- BeZnSi$_2$P$_4$ (I$\bar{4}$, No. 82), Si vacancy, Wyckoff site 2b, x = 0, y = 0, z = 0.5: r2SCAN with HSE06 band edges (remark: further charges may be stable) number of unpaired electrons in the +2 charge state 0.00, number of unpaired electrons in the +1 charge state 1, number of unpaired electrons in the 0 charge state 0.00, number of unpaired electrons in the -3 charge state 1
- TaW$_3$(100) slab (Fm$\bar{3}$m, No. 225), terminated by 2 W, with TaW beneath: r²SCAN work function Φ 4.1 eV
- GaTaBr$_6$ (C2/m, No. 12): r2SCAN+rVV10 closest Ta–Br contact distance 2.51 angstrom, closest Ga–Br contact distance 2.89 angstrom
- 4H-SnS2 (P63mc), Fe on Sn's site: r2SCAN+rVV10 with HSE06 band edges PL FWHM (300 K, hole capture, initial charge -1) 0.28 eV